compound	space group	system	method	result
AgAlTe$_2$ (110) surface	I$\bar{4}$2d, no. 122	13.2 Å thick layer	SCAN	IP 5.50 eV
W$_2$MoSi$_6$ (001) surface	Immm, no. 71	19.4 Å thick layer	DFT (LDA)	density of states N(E) averaged over approximately E$_F$ ± 0.2 eV 0.345 states/eV per atom
LaSb$_2$	Cmce, no. 64	-	DFT-PBEsol	volume 29.5 Å³ per atom
MgInAlO$_4$	R3m, no. 160	-	PBE0@PBE	calculated widest gap in the density of states around E$_F$ 4.775 eV; calculated highest occupied to lowest unoccupied eigenvalue gap 4.775 eV